r2SCAN run on Ca1 Fe1 Rh1 (Imma, no. 74) finished: ħω_p = 2.68 eV, √⟨v_F²⟩ = 2.51 ×10⁵ m/s, product of electrical resistivity ρ and carrier mean free path λ = 19.4 ×10⁻¹⁶ Ω m², ωp,min = 2.40 eV, ωp,max = 3.05 eV, figure of merit ρλ along the optimal transport axis = 13.9 ×10⁻¹⁶ Ω m²
r2SCAN run on Cu1 Mg1 Pt1 Zr1 (F-43m, no. 216) finished: ħω_p = 4.81 eV, √⟨v_F²⟩ = 4.91 ×10⁵ m/s, product of electrical resistivity ρ and carrier mean free path λ = 10.7 ×10⁻¹⁶ Ω m²
r²SCAN+rVV10 run on As4 Ba4 Mn1 (P4_2/nmc, no. 137) finished: ħω_p = 0.94 eV, √⟨v_F²⟩ = 1.85 ×10⁵ m/s, product of electrical resistivity ρ and carrier mean free path λ = 113 ×10⁻¹⁶ Ω m², ωp,min = 0.68 eV, ωp,max = 1.05 eV, figure of merit ρλ along the optimal transport axis = 93.4 ×10⁻¹⁶ Ω m²
r2SCAN run on Al1 Mn2 Zn6 (Fmmm, no. 69) finished: ħω_p = 4.70 eV, √⟨v_F²⟩ = 5.34 ×10⁵ m/s, product of electrical resistivity ρ and carrier mean free path λ = 13.2 ×10⁻¹⁶ Ω m², ωp,min = 4.48 eV, ωp,max = 4.98 eV, figure of merit ρλ along the optimal transport axis = 11.3 ×10⁻¹⁶ Ω m²
r2SCAN run on Ga2 Mg8 Zn1 (C2/m, no. 12) finished: ħω_p = 5.44 eV, √⟨v_F²⟩ = 8.32 ×10⁵ m/s, product of electrical resistivity ρ and carrier mean free path λ = 14.6 ×10⁻¹⁶ Ω m², ωp,min = 5.08 eV, ωp,max = 5.79 eV, figure of merit ρλ along the optimal transport axis = 13.4 ×10⁻¹⁶ Ω m²
r²SCAN+rVV10 run on Te1 Tl1 (I4/mcm, no. 140) finished: ħω_p = 2.26 eV, √⟨v_F²⟩ = 4.76 ×10⁵ m/s, product of electrical resistivity ρ and carrier mean free path λ = 54.2 ×10⁻¹⁶ Ω m², ωp,min = 1.23 eV, ωp,max = 3.51 eV, figure of merit ρλ along the optimal transport axis = 26.2 ×10⁻¹⁶ Ω m²
r2SCAN run on cubic antiperovskite Ni3CuN finished: ħω_p = 3.97 eV, √⟨v_F²⟩ = 3.11 ×10⁵ m/s, product of electrical resistivity ρ and carrier mean free path λ = 10.3 ×10⁻¹⁶ Ω m², spin polarisation of the current = 2 %
r2SCAN run on B7 Fe2 (Pbam, no. 55) finished: ħω_p = 1.43 eV, √⟨v_F²⟩ = 1.78 ×10⁵ m/s, product of electrical resistivity ρ and carrier mean free path λ = 47.2 ×10⁻¹⁶ Ω m², ωp,min = 1.01 eV, ωp,max = 1.62 eV, figure of merit ρλ along the optimal transport axis = 35.6 ×10⁻¹⁶ Ω m²
r²SCAN+rVV10 run on La1 Sb2 Sc1 (R-3m, no. 166) finished: ħω_p = 2.02 eV, √⟨v_F²⟩ = 6.01 ×10⁵ m/s, product of electrical resistivity ρ and carrier mean free path λ = 73.4 ×10⁻¹⁶ Ω m², ωp,min = 1.99 eV, ωp,max = 2.08 eV, figure of merit ρλ along the optimal transport axis = 69.5 ×10⁻¹⁶ Ω m²
r2SCAN run on Ni1 Sn2 Y2 (C2/m, no. 12) finished: ħω_p = 2.57 eV, √⟨v_F²⟩ = 3.05 ×10⁵ m/s, product of electrical resistivity ρ and carrier mean free path λ = 25.6 ×10⁻¹⁶ Ω m², ωp,min = 2.22 eV, ωp,max = 2.80 eV, figure of merit ρλ along the optimal transport axis = 22.7 ×10⁻¹⁶ Ω m²
r2SCAN run on Al2 Ca5 Ga1 (I4/mcm, no. 140) finished: ħω_p = 2.32 eV, √⟨v_F²⟩ = 3.22 ×10⁵ m/s, product of electrical resistivity ρ and carrier mean free path λ = 32.2 ×10⁻¹⁶ Ω m², ωp,min = 2.06 eV, ωp,max = 2.77 eV, figure of merit ρλ along the optimal transport axis = 24.4 ×10⁻¹⁶ Ω m²
r2SCAN run on NiPt3Si4 (P21/m) finished: ħω_p = 4.37 eV, √⟨v_F²⟩ = 6.47 ×10⁵ m/s, product of electrical resistivity ρ and carrier mean free path λ = 17.4 ×10⁻¹⁶ Ω m², ωp,min = 3.70 eV, ωp,max = 4.77 eV, figure of merit ρλ along the optimal transport axis = 13.6 ×10⁻¹⁶ Ω m²
r²SCAN+rVV10 run on Ag1 Ba1 Pd1 Sb2 (P4/nmm, no. 129) finished: ħω_p = 3.74 eV, √⟨v_F²⟩ = 6.02 ×10⁵ m/s, product of electrical resistivity ρ and carrier mean free path λ = 22.5 ×10⁻¹⁶ Ω m², ωp,min = 2.73 eV, ωp,max = 4.16 eV, figure of merit ρλ along the optimal transport axis = 18.8 ×10⁻¹⁶ Ω m²
r2SCAN run on Al1 Bi1 Mg6 (Amm2, no. 38) finished: ħω_p = 5.93 eV, √⟨v_F²⟩ = 9.52 ×10⁵ m/s, product of electrical resistivity ρ and carrier mean free path λ = 13.9 ×10⁻¹⁶ Ω m², ωp,min = 5.59 eV, ωp,max = 6.17 eV, figure of merit ρλ along the optimal transport axis = 12.8 ×10⁻¹⁶ Ω m²
r2SCAN run on N1 Zr2 (P4_2/mnm, no. 136) finished: ħω_p = 3.98 eV, √⟨v_F²⟩ = 4.81 ×10⁵ m/s, product of electrical resistivity ρ and carrier mean free path λ = 15.3 ×10⁻¹⁶ Ω m², ωp,min = 3.10 eV, ωp,max = 5.31 eV, figure of merit ρλ along the optimal transport axis = 8.71 ×10⁻¹⁶ Ω m²
r2SCAN run on Au4 La1 Y3 (R-3m, no. 166) finished: ħω_p = 4.04 eV, √⟨v_F²⟩ = 5.33 ×10⁵ m/s, product of electrical resistivity ρ and carrier mean free path λ = 16.9 ×10⁻¹⁶ Ω m², ωp,min = 4.00 eV, ωp,max = 4.13 eV, figure of merit ρλ along the optimal transport axis = 16.3 ×10⁻¹⁶ Ω m²
r2SCAN run on In12 La4 Ru1 (Im-3m, no. 229) finished: ħω_p = 3.16 eV, √⟨v_F²⟩ = 4.09 ×10⁵ m/s, product of electrical resistivity ρ and carrier mean free path λ = 22.9 ×10⁻¹⁶ Ω m²
r2SCAN run on C1 P1 Sb2 Ti4 (P-3m1, no. 164) finished: ħω_p = 2.99 eV, √⟨v_F²⟩ = 2.83 ×10⁵ m/s, product of electrical resistivity ρ and carrier mean free path λ = 17.1 ×10⁻¹⁶ Ω m², ωp,min = 2.66 eV, ωp,max = 3.56 eV, figure of merit ρλ along the optimal transport axis = 13.3 ×10⁻¹⁶ Ω m²
r²SCAN+rVV10 run on Ba2Ag3InSb4 (P-4m2) finished: ħω_p = 4.55 eV, √⟨v_F²⟩ = 10.6 ×10⁵ m/s, product of electrical resistivity ρ and carrier mean free path λ = 25.7 ×10⁻¹⁶ Ω m², ωp,min = 0.45 eV, ωp,max = 5.57 eV, figure of merit ρλ along the optimal transport axis = 17.2 ×10⁻¹⁶ Ω m²
r2SCAN run on ordered ScZr0.5Ti0.5P2 (P2/m, no. 10) finished: ħω_p = 4.42 eV, √⟨v_F²⟩ = 5.30 ×10⁵ m/s, product of electrical resistivity ρ and carrier mean free path λ = 14.3 ×10⁻¹⁶ Ω m², ωp,min = 4.20 eV, ωp,max = 4.68 eV, figure of merit ρλ along the optimal transport axis = 13.2 ×10⁻¹⁶ Ω m²
r2SCAN run on Ga1 Mn1 Ti2 (P4/mmm, no. 123) finished: ħω_p = 2.56 eV, √⟨v_F²⟩ = 3.48 ×10⁵ m/s, product of electrical resistivity ρ and carrier mean free path λ = 28.8 ×10⁻¹⁶ Ω m², ωp,min = 2.47 eV, ωp,max = 2.72 eV, figure of merit ρλ along the optimal transport axis = 23.1 ×10⁻¹⁶ Ω m²
r2SCAN run on Sn2AsS (R-3m) finished: ħω_p = 5.67 eV, √⟨v_F²⟩ = 7.64 ×10⁵ m/s, product of electrical resistivity ρ and carrier mean free path λ = 12.9 ×10⁻¹⁶ Ω m², ωp,min = 5.63 eV, ωp,max = 5.68 eV, figure of merit ρλ along the optimal transport axis = 12.8 ×10⁻¹⁶ Ω m²
r2SCAN run on Co3 Ti1 (R-3m, no. 166) finished: ħω_p = 3.08 eV, √⟨v_F²⟩ = 2.29 ×10⁵ m/s, product of electrical resistivity ρ and carrier mean free path λ = 16.1 ×10⁻¹⁶ Ω m², ωp,min = 3.06 eV, ωp,max = 3.11 eV, figure of merit ρλ along the optimal transport axis = 16.1 ×10⁻¹⁶ Ω m²
r2SCAN run on Cu2 K1 Se2 (I4/mmm, no. 139) finished: ħω_p = 2.64 eV, √⟨v_F²⟩ = 3.33 ×10⁵ m/s, product of electrical resistivity ρ and carrier mean free path λ = 24.4 ×10⁻¹⁶ Ω m², ωp,min = 1.21 eV, ωp,max = 3.12 eV, figure of merit ρλ along the optimal transport axis = 17.7 ×10⁻¹⁶ Ω m²
r2SCAN run on Sr2Au4Ga3Al (P-4m2) finished: ħω_p = 5.06 eV, √⟨v_F²⟩ = 7.19 ×10⁵ m/s, product of electrical resistivity ρ and carrier mean free path λ = 14.2 ×10⁻¹⁶ Ω m², ωp,min = 3.65 eV, ωp,max = 5.64 eV, figure of merit ρλ along the optimal transport axis = 11.2 ×10⁻¹⁶ Ω m²
r2SCAN run on Mn1 Ni1 Pt1 Ta1 (Pmmm, no. 47) finished: ħω_p = 4.03 eV, √⟨v_F²⟩ = 5.46 ×10⁵ m/s, product of electrical resistivity ρ and carrier mean free path λ = 18.3 ×10⁻¹⁶ Ω m², ωp,min = 3.75 eV, ωp,max = 4.19 eV, figure of merit ρλ along the optimal transport axis = 16.8 ×10⁻¹⁶ Ω m²
r2SCAN run on Ni4 Rh1 W1 (C2/m, no. 12) finished: ħω_p = 3.75 eV, √⟨v_F²⟩ = 2.60 ×10⁵ m/s, product of electrical resistivity ρ and carrier mean free path λ = 10.0 ×10⁻¹⁶ Ω m², ωp,min = 3.38 eV, ωp,max = 4.10 eV, figure of merit ρλ along the optimal transport axis = 8.49 ×10⁻¹⁶ Ω m²
r2SCAN run on Cr4 Ge1 In1 N2 (P-6m2, no. 187) finished: ħω_p = 2.58 eV, √⟨v_F²⟩ = 2.81 ×10⁵ m/s, product of electrical resistivity ρ and carrier mean free path λ = 25.2 ×10⁻¹⁶ Ω m², ωp,min = 0.91 eV, ωp,max = 3.09 eV, figure of merit ρλ along the optimal transport axis = 18.0 ×10⁻¹⁶ Ω m²
r2SCAN run on C1 Cl1 La2 (R-3m, no. 166) finished: ħω_p = 3.50 eV, √⟨v_F²⟩ = 5.17 ×10⁵ m/s, product of electrical resistivity ρ and carrier mean free path λ = 21.6 ×10⁻¹⁶ Ω m², ωp,min = 1.77 eV, ωp,max = 4.09 eV, figure of merit ρλ along the optimal transport axis = 15.9 ×10⁻¹⁶ Ω m²
r2SCAN run on Gd1 Ni1 Sb2 (P4/nmm, no. 129) finished: ħω_p = 3.56 eV, √⟨v_F²⟩ = 4.54 ×10⁵ m/s, product of electrical resistivity ρ and carrier mean free path λ = 19.8 ×10⁻¹⁶ Ω m², ωp,min = 2.02 eV, ωp,max = 4.12 eV, figure of merit ρλ along the optimal transport axis = 15.2 ×10⁻¹⁶ Ω m²
r2SCAN run on Hf6 In1 Sb2 (P-62m, no. 189) finished: ħω_p = 2.26 eV, √⟨v_F²⟩ = 3.90 ×10⁵ m/s, product of electrical resistivity ρ and carrier mean free path λ = 39.1 ×10⁻¹⁶ Ω m², ωp,min = 1.49 eV, ωp,max = 3.31 eV, figure of merit ρλ along the optimal transport axis = 18.6 ×10⁻¹⁶ Ω m²
r2SCAN run on Co2 Cr1 Te6 (R3, no. 146) finished: ħω_p = 1.52 eV, √⟨v_F²⟩ = 1.95 ×10⁵ m/s, product of electrical resistivity ρ and carrier mean free path λ = 47.8 ×10⁻¹⁶ Ω m², ωp,min = 1.44 eV, ωp,max = 1.68 eV, figure of merit ρλ along the optimal transport axis = 37.2 ×10⁻¹⁶ Ω m²